1. orthorhombic KBaAlTe3 (space group Pnma, #62), Be_Al defect: derived from HSE06, and from the study of a defect (r2SCAN+rVV10, against HSE06's band edges, with one trapped carrier's self-interaction removed) distance of the dopant's acceptor level from the nearer band edge 0.63 eV